Computed values

r2SCAN+rVV10 gives tetragonal P42/nmc HfO2 with Y and V substituting 9.38% and 9.38% of the cations, respectively (cell and ions relaxed to zero stress, single Hf26Y3V3O64 SQS cell) (remark: the tetragonal cell is distorted, and is tetragonal only on average; the cell is held, and may deform if free) a mean Born dynamical charge of Y of 4.05 e, a mean Born dynamical charge of Hf of 5.30 e, a mean Born dynamical charge of V of 4.93 e and a mean Born dynamical charge of O of -2.58 e.
r2SCAN molecular dynamics gives one impact of a neutral 50 eV Ar atom on initially bare Si(100), with buckled dimers (p(2×2)), after adding 13.5 F per nm² (incident at 30° from the normal, on a line that passes 1.53 Å from F 1.0 Å above the top and 1.74 Å from F 0.9 Å above the top, slab at 0 K, depths below the host's highest atom, negative above it) (remark: one trajectory, not a mean) a projectile depth after 453.1 fs of -1.65 angstrom.